First-principles data

We ran WC on CaInAs (P4/nmm, No. 129) and found that its DOS within ~0.2 eV of E$_{F}$ is 0.306 states/eV per atom. When the (100) surface of Ta$_{2}$SnSe$_{4}$ (Imm2, No. 44) (5.1 Å slab) is calculated with vdW-DF2, the DOS within ~0.2 eV of E$_{F}$ is 0.408 states/eV per atom. We ran mBEEF on the (10-10) surface of Ru$_{2}$RhAl$_{3}$ (P-3m1, No. 164) (14.6 Å slab) and found that its DOS within ~0.2 eV of E$_{F}$ is 0.515 states/eV per atom. When the (001) surface of Pt2Ag3 (I4/mmm) (10.3 Å film) is calculated with HSE06, the DOS within ~0.2 eV of E$_{F}$ is 0.304 states/eV per atom. When Hf$_{3}$NbN$_{4}$ (R-3m, No. 166) is calculated with optPBE-vdW, the DOS within ~0.2 eV of E$_{F}$ is 0.339 states/eV per atom. We ran PBEsol on the (11-20) surface of Mn$_{2}$Fe$_{5}$Co (P3m1, No. 156) (6.1 Å slab) (remark: doubtful) and found that its DOS within ~0.2 eV of E$_{F}$ is 1.275 states/eV per atom, its spin polarization near E$_{F}$ is 7.77 % and its largest local spin magnetic moment μ$_{spin}$ is 3.028 Bohr magnetons. When the (11-20) surface of MoRuGe (P-6m2, No. 187) (6.3 Å slab) is calculated with HSEsol+SOC, the DOS within ~0.2 eV of E$_{F}$ is 0.513 states/eV per atom. When the (110) surface of FeNiCu$_{2}$ (P4mm, No. 99) (3.5 Å slab) is calculated with LDA, the DOS within ~0.2 eV of E$_{F}$ is 0.873 states/eV per atom, the spin polarization near E$_{F}$ is -66.78 % and the largest local spin magnetic moment μ$_{spin}$ is 2.930 Bohr magnetons. When the (010) surface of Ta$_{5}$W (Cmmm, No. 65) (6.9 Å slab) is calculated with r2SCAN+SOC, the DOS within ~0.2 eV of E$_{F}$ is 1.208 states/eV per atom. We ran LDA on the (010) surface of Ru$_{3}$Ga$_{2}$Al (Cmmm, No. 65) (6.3 Å slab) and found that its DOS within ~0.2 eV of E$_{F}$ is 1.035 states/eV per atom. We ran HSE06 on the (110) surface of Ir3Pt (P4/mmm) (5.8 Å film) and found that its DOS within ~0.2 eV of E$_{F}$ is 0.876 states/eV per atom. We ran PBEsol on the (0001) surface of Ti3Mo2 (R-3m) (18.3 Å film) and found that its DOS within ~0.2 eV of E$_{F}$ is 1.262 states/eV per atom.